Simulation summary

compound & symmetry & system & method & result \\
\hline
HfC & Fm-3m & Os on Hf's site & DFT-r2SCAN & Bader charge on Os 0.78 e; local magnetic moment on Os 0 μ_B; relaxation volume ΔV_rel -6.3 Å^3; minimum Os-C distance 2.29 angstrom \\
titanium silicon carbide & P63/mmc & substitutional Os impurity at the C site & DFT-r2SCAN & Bader charge on Os -1.60 e; local magnetic moment on Os 0 μ_B; relaxation volume ΔV_rel 19.1 Å^3; minimum Os-Ti distance 2.24 angstrom; minimum Os-Si distance 2.65 angstrom \\
diniobium nitride & P-31m & vacancy-mediated Os diffusion, on Nb's site, paired with a vacancy of Nb & DFT-r2SCAN & Bader atomic charge of osmium in the transition-state configuration -0.33 e; Os magnetic moment at the saddle point 0 μ_B; transition-state relaxation volume -5.5 Å^3; nearest osmium-nitrogen distance at the transition state 2.05 angstrom \\
rhodium aluminide & Pm-3m & substitutional Os impurity at the Al site & DFT-r2SCAN & Bader charge on Os -0.18 e; local magnetic moment on Os 1.64 μ_B; relaxation volume ΔV_rel 5.4 Å^3; minimum Os-Rh distance 2.63 angstrom; minimum Os-Al distance 2.97 angstrom \\